Computed values

Task: estimate the DFT-HSE06 result for BeZnTe2 (Pmc2_1, #26).
Answer: calculated smallest direct gap 2.716 eV and hole mass (harmonic mean over directions) 0.346 m_e